DFT results

crystal & system & functional & remark & result \\
\hline
OH-terminated amorphous SiO2 (4.1 OH nm⁻²) & reaction BuNH2 → C4H10N* + H* (by N-H scission, opening one of the surface's Si-O bonds; BuNH2 = butylamine), 1.45 nm² cell, gas at 10 Pa & transition-state theory on rev-vdW-DF2//r²SCAN+rVV10 & this method missed its lab check on sticking probabilities; one patch of a glass that a learned potential made; the slab has a lower form; with estimated vibrations & log10 of the rate constant from the adsorbed state in s⁻¹ at 250 °C -3.0 \\
NH2/NH-terminated amorphous Si3N4 (4.3 NH2/nm², 4.3 NH/nm²) & reaction N-H* + PH3 → N-PH2* + H2, 1.16 nm² cell, gas at 10 Pa & transition-state theory on ωB97M-V//r²SCAN+rVV10 & r2SCAN+rVV10 missed its lab check on sticking probabilities; its edge-sharing tetrahedra may be unusually reactive; one patch of a glass that a learned potential made; the slab has a lower form & log10 of the rate constant from the adsorbed state in s⁻¹ at 250 °C -12.6 \\
OH-terminated amorphous Al2O3 (7.2 OH nm⁻²) & reaction MoOF4 → MoOF3* + F* at a full inhibitor layer of acetylacetone (enol) (bound by Hacac + OH* → C5H7O2* + H2O; 3.6 per nm²), less one molecule per cell,, 1.11 nm² cell, gas at 10 Pa & transition-state theory on HSE06-D3(BJ)//r²SCAN+rVV10 & not checked against measurements; from a constrained structure, not a true saddle; one patch of a glass that a learned potential made; the slab has a lower form; the true top may be higher; with estimated vibrations & log10 of the rate constant from the adsorbed state in s⁻¹ at 400 °C 10.8 \\
OH-terminated amorphous HfO2 (6.7 OH nm⁻²) & reaction O-H* + HfCp(OMe)3 → O-Hf(OMe)3* + CpH (HfCp(OMe)3 = (cyclopentadienyl)trimethoxohafnium) at a full inhibitor layer of bis(dimethylamino)dimethylsilane (bound by SiMe2(NMe2)2 + H* → SiC4H12N* + C2H7N; 1.7 per nm²), 1.19 nm² cell, gas at 10 Pa & transition-state theory on ωB97M-V//r²SCAN+rVV10 & not checked against measurements; one patch of a glass that a learned potential made; with estimated vibrations & log10 of the rate constant from the adsorbed state in s⁻¹ at 250 °C -2.2 \\
bare W(110) & reaction MoO2(acac)2 → MoO2(acac)* + acac* (MoO2(acac)2 = bis(acetylacetonato)dioxomolybdenum), 1.48 nm² cell, gas at 10 Pa & transition-state theory on rev-vdW-DF2//r²SCAN+rVV10 & this method missed its lab check on sticking probabilities; a higher saddle may lie on the way; other bonds change too; the adsorbed molecule has a nearly broken bond; with estimated vibrations & log10 of the rate constant from the adsorbed state in s⁻¹ at 250 °C 7.4 \\
bare Ru(0001) & reaction Ta(NMe2)5 → C10H29N5Ta* + H* (by C-H scission; Ta(NMe2)5 = pentakis(dimethylamido)tantalum) at a full inhibitor layer of acetylacetone (enol) (bound by Hacac → C5H7O2* + ½ H2; 2.5 per nm²), 1.57 nm² cell, gas at 10 Pa & transition-state theory on optB88-vdW//r²SCAN+rVV10 & not checked against measurements; with estimated vibrations & log10 of the rate constant from the adsorbed state in s⁻¹ at 250 °C -1.2 \\